Computed values

Q: What does r2SCAN+rVV10 give for Ta6CN2 [No. 162]?
A: The average volume per atom is 13.3 Å³/atom.

Q: What does r2SCAN+rVV10 with HSE06 band edges give for a tetragonal ZnF2(101)/rhombohedral MgB9N(0001) junction?
A: The hole barrier from the film into the substrate is -3.98 eV and the electron barrier from the substrate into the film is -0.176 eV.